Crystal, Space group, Method, Remark, Formation energy [eV/atom]
NaRhTe2, R-3m, LAK, -, -0.64
Cd5MgS4Se2, Pmm2, SevenNet-0 (machine-learned potential), -, -0.75
NaInH4, Cmcm, HSE06, doubtful: it includes the strain energy of another functional's geometry, 0.00
AgZrZn2, P4/mmm, SOGGA, -, -0.19
beta-MgAgSb, -, LDA, doubtful: it includes the strain energy of another functional's geometry, -0.21
PbAg2S2, P-3m1, r²SCAN, -, -0.32
Ti2Si3, Fdd2, GGA-PBEsol, -, -0.61
CsLi2F3, Immm, GGA-PBEsol, -, -2.81
Cd5ZnS4Se2, Cm, r2SCAN+SOC, doubtful: it includes the strain energy of another functional's geometry, -0.81
Cu2SnSb, R3m, HSE06, doubtful: it includes the strain energy of another functional's geometry, 0.12
Ga2BAlN3As, Pm, SevenNet-l3i5 (machine-learned potential), -, -0.46
ScNiGa, P6_3/mmc, HSE06, doubtful: it includes the strain energy of another functional's geometry, -0.68
Mg3CdPd6Si2, R3m, optB88-vdW, doubtful: it includes the strain energy of another functional's geometry, -0.60
NbV2C2, R-3m, optB88-vdW, -, -0.58
TiAg3, P6_3/mmc, r²SCAN, -, 0.14
In4AlGaAs4Sb2, P1, rev-vdW-DF2, doubtful: it includes the strain energy of another functional's geometry, -0.18
Hf2TaN2, R3m, LDA, doubtful: it includes the strain energy of another functional's geometry, -1.43
NaAlSe2, I4/mcm, optB88-vdW, -, -1.17
Cu2CdSiSTe2Se, Cm, TPSS, doubtful: it includes the strain energy of another functional's geometry, -0.22
Ir2CuAl6, P-3m1, r²SCAN, -, -0.58
MnNbPt2, P4/mmm, GGA-PBEsol, -, -0.54
VFe3, Pm-3m, LDA, -, -0.19
Sc3CuAl3Si2, P-62m, MACE-MPA-0 (machine-learned potential), -, -0.65
CdZnSi2Sb2P2, C2, HSE06, -, -0.10
K3Mg2F7, I4/mmm, GGA-PBEsol, -, -3.20
Au2HgSnSeTe3, Cm, SG4, -, -0.05
BeZn4Se3Te2, Imm2, r²SCAN, -, -0.70
Ti2Sn, I4/mmm, LDA, -, -0.40
Mg2BiS, R-3m, r²SCAN, -, -0.87
Zr4CO3, Pm-3m, r²SCAN, -, -2.20
Mg2Pb3S5, R-3m, LDA, -, -0.93
Ti2S2SeTe, P3m1, r2SCAN+rVV10, -, -1.32